Au2SiS3 [P-1, triclinic] by DFT-r2SCAN -> D_calc 5.24 g cm⁻³, energy above the lowest-energy combination of other phases 29 meV per atom, E_coh per atom 3.80 eV per atom